DFT results

| crystal | symmetry | theory | enthalpy of formation [eV per atom] |
|---|---|---|---|
| Rb2CaPd3F12 | #12 | DFT-r2SCAN | -2.30 |
| Zr5O2N5 | #12 | DFT-r2SCAN | -2.27 |
| Bi2MnGeS6 | #146 | DFT-r2SCAN | -0.43 |
| Y2RhIrGa2 | #26 | DFT-r2SCAN | -0.94 |